[r2SCAN] monoclinic S3Zr2 (C2/m, #12), -0.75% [100] uniaxial strain: lattice constant a = 6.241 Å, lattice constant b = 10.91 Å, lattice constant c = 6.359 Å, density = 4.528 g/cm³, mean distance to the nearest neighbour = 2.540 Å, shortest distance from Zr to its first shell of neighbours = 2.531 Å [experiment: unstrained S3Zr2 (cubic): density 4.29 g/cm³ (theoretical density)]
[r2SCAN] rhombohedral CaGe2O6Zn (R-3, #148): mean electron effective mass = 0.38 electron masses
[PBEsol] α-ThSi2-type lanthanum disilicide: density = 5.135 g/cm³, mean distance to the nearest neighbour = 2.604 Å, lattice constant a = 4.279 Å, lattice constant c = 13.78 Å, mean distance from the La site to its 12 nearest neighbours = 3.204 Å [experiment: density 5.14 g/cm³ (tetragonal, theoretical density), a = 4.27, c = 13.72 Å (Cc type (ThSi2))]
[PBEsol] rhombohedral As5Ga5In2Sb2 (R3m, #160), at 1 gigapascals: volume = 26 Å³ per atom
[PET-MAD-S 1.6 (machine-learned potential)] rhombohedral Al6As5P (R3, #146): elastic constant C44 = 33.31 GPa, Poisson's ratio (Hill average) = 0.256, Vickers hardness (empirical estimate) = 6.231 GPa, longitudinal speed of sound in a polycrystal = 6.008 km/s, transverse speed of sound in a polycrystal = 3.442 km/s, elastic Debye temperature = 403.0 K
[r2SCAN] Zr2TiCu3 (P4/mmm): formation energy = -0.1 eV per atom
[r2SCAN] TaNbP2 (Pc): volume = 16 Å³ per atom
[PBEsol+DMFT] tetragonal AuMn2RhSb2 (P-4m2, #115): largest lasting moment of a d shell in the paramagnet = 3.907 μB, largest instantaneous moment of a d shell = 4.000 μB
[LDA+U] trigonal NiO6PtSr2 (P-3m1, #164): calculated smallest direct gap = 1.169 eV
[HSE06] hexagonal gadolinium oxide (P6_3/mmc, #194): calculated band gap = 4.3 eV [experiment: Gd2O3 (Ia-3): band gap 5.6 eV]
[HSE06] tetragonal CrKLiO4 (I-4, #82), +1% biaxial strain parallel to (001): strain normal to the (001) plane = -1.281 %
[LDA] cubic F6RbRhSr (F-43m, #216): lowest optical phonon at the zone centre (negative if imaginary) = -77.31 cm⁻¹
[TPSS] LiNbPt2 (P4/mmm): density of states within about 0.2 eV of the Fermi level = 0.618 states/eV per atom
[rev-vdW-DF2] rhombohedral Ge2MnTe4 (R-3m, #166), +1.5% equibiaxial strain in (0001), other strain components zero: density of states within about 0.2 eV of the Fermi level = 0.518 states/eV per atom, spin polarisation near the Fermi level = 26.10 %, largest spin moment on one atom = 3.342 μB, mean in-plane stress, positive in tension = 1.251 GPa
[r2SCAN] UNiCu4 (F-43m): shear modulus (Hill average) = 66.94 GPa, Young's modulus (Hill average) = 176.8 GPa, elastic constant C11 = 250.4 GPa, elastic constant C12 = 121.2 GPa, elastic constant C44 = 68.54 GPa
[LDA] BaBiLiSSe2 (Cmcm): hole mass (harmonic mean over directions) = 0.364 m_e
[OFR2] Sc6RuSe2 (P-62m), on the lattice of Sc6RuTe2: density of states within about 0.2 eV of the Fermi level = 1.054 states/eV per atom
[HSE06] Cd8SeTe7 (Pmm2), on the lattice of Hg8SeTe7: calculated band gap = 1.4 eV
[PBEsol] rhombohedral Co5Ni2Pd (R3m, #160), at 10 gigapascals: density of states within about 0.2 eV of the Fermi level = 1.154 states/eV per atom, spin polarisation near the Fermi level = -71.34 %, largest spin moment on one atom = 1.738 μB
[PBEsol] MnNi5Cu2 (I4/mmm), at 12 GPa: density of states within about 0.2 eV of the Fermi level = 1.155 states/eV per atom, spin polarisation near the Fermi level = 1.72 %, largest spin moment on one atom = 2.647 μB
[PBEsol+SOC] hexagonal SiSrZn (P-6m2, #187): density of states within about 0.2 eV of the Fermi level = 0.378 states/eV per atom
[HSE06+D3] C2H9N4O4P (Cc), at 3 GPa (remark: doubtful): mean electron effective mass = 3.36 electron masses
[HSE06] YRu (R-3m): lowest optical phonon at the zone centre (negative if imaginary) = 135.9 cm⁻¹
[r2SCAN] ordered Hf0.75Ti0.25S2, nanosheet: ionization potential = 6.6 eV